DFT results

GaAuS₃ in C2/c, no. 15 | HSE06@PBE | computed lowest direct bandgap: 1.243 eV
Mg₃ZnSe₄ in P4̄3m, no. 215 | HSE06+D3(BJ) | computed lowest direct bandgap: 3.117 eV
Sc₂Ni₂SnTe in R3m, no. 160 | PBEsol | computed lowest direct bandgap: 0.757 eV
rutile TiO2 in P42/mnm, +1.5% uniaxial strain along [110] | HSE06 | computed lowest direct bandgap: 3.323 eV [experiment: unstrained TiO2 (rutile, P42/mnm): smallest direct gap = 3.2 eV]